Calculated properties

α-silicon nitride (space group P31c), tantalum interstitial defect (Ta_{i})
functional: HSE06
distance between Ta and its nearest neighbor N in the -5 charge state: 2.21 Å